{"formula": "Mo2C", "sg": "Pbcn", "case": "iridium diffusing by the vacancy mechanism, substituting for Mo, with an Mo vacancy partner, cell setting a < c < b", "xc": "optB86b-vdW on r2SCAN geometries", "remark": "not checked against measurements; activation energies built on it missed their lab check", "migration barrier Em (∥ [001]) [eV]": 2.70, "upper bound on the migration barrier within the (010) plane [eV]": 2.78, "Em (3D), upper bound [eV]": 2.78, "highest saddle-point energy for solute jumps, relative to the most stable solute–vacancy pair [eV]": 2.34}
{"formula": "TiTaN2", "sg": "I41/amd", "case": "silver diffusing by the vacancy mechanism, ordered-alloy cell, substitutional defect at N as a complex with a N monovacancy", "xc": "RPBE on r2SCAN geometries", "remark": "not checked against measurements; activation energies built on it missed their lab check", "migration barrier Em (∥ [010]) [eV]": 2.53, "Em (3D), upper bound [eV]": 2.67, "highest saddle-point energy for solute jumps, relative to the most stable solute–vacancy pair [eV]": 1.79}
{"formula": "ZrC", "sg": "Fm-3m", "case": "silicon diffusing by the vacancy mechanism, Zr-site substitutional–vacancy pair, vacancy also on the Zr site", "xc": "r²SCAN", "remark": "not checked against measurements; a lower path may be missing; activation energies built on it missed their lab check", "migration barrier in all three dimensions [eV]": 4.66, "highest saddle-point energy for solute jumps, relative to the most stable solute–vacancy pair [eV]": 2.97}
{"formula": "cubic Y2O3", "sg": "Ia-3", "case": "Ni migration by the interstitial mechanism, path: the lowest for long-range travel, charge 0", "xc": "PBEsol", "remark": "not checked against measurements", "diffusion barrier [eV]": 1.56, "ΔVm (> 0 if the migration barrier rises under compression) [Å³]": -3.5, "dE_m/dε for in-plane biaxial strain, (001) plane (ε > 0 in tension, min. over orientations) [meV/%]": -11, "dE_m/dε for in-plane biaxial strain, (001) plane (ε > 0 in tension, max. over orientations) [meV/%]": 59, "min. dE_m/dε over orientations (uniaxial stress ∥ [110], tensile ε > 0) [meV/%]": -24, "maximum strain derivative of the migration barrier over orientations, uniaxial stress along [110] (tensile strain positive) [meV/%]": 62}